Calculated properties

hybrid DFT (HSE06) run on MgO, complex formed by N incorporated on the O sublattice and the Mg vacancy (NO–VMg), charge -2, spin 1/2, about C4v symmetry, nucleus: Mg with 5 O at 2.05 to 2.18 Å and 1 N at 2.09 Å, 2.09 Å from the atom with the most spin, mean of 4 alike finished: ²⁵Mg nuclear quadrupole coupling constant = -6.18 MHz, quadrupolar asymmetry parameter η_Q = 0.42, Voronoi atomic spin population ρ = -0.001 electrons, s-projected spin magnetization within the atom's PAW sphere = -0.002 electrons, atomic p spin population ρ_p (PAW sphere) = -0.001 electrons
DD-PBE0 on HSE06 geometries run on bixbyite In2O3 in Ia-3, Mg on In's site next to a vacancy of O, charge +2, spin 1/2, on the In site with 6 O at a mean 2.19 Å, about C1 symmetry, nucleus: Mg with 5 O at 1.99 to 2.10 Å, part of the defect, 2.03 Å from the atom with the most spin finished: ²⁵Mg nuclear quadrupole coupling constant = 12.2 MHz, Voronoi atomic spin population ρ = -0.009 electrons
DD-PBE0 on HSE06 geometries run on low quartz (SiO₂), complex formed by Mg incorporated on the Si sublattice and a H interstitial defect (Mg_Si–Hᵢ), charge 0, spin 1/2, about C1 symmetry, nucleus: Mg with 4 O at 1.80 to 1.99 Å, part of the defect, 1.89 Å from the atom with the most spin finished: ²⁵Mg nuclear quadrupole coupling constant = -20.7 MHz, Voronoi atomic spin population ρ = -0.012 electrons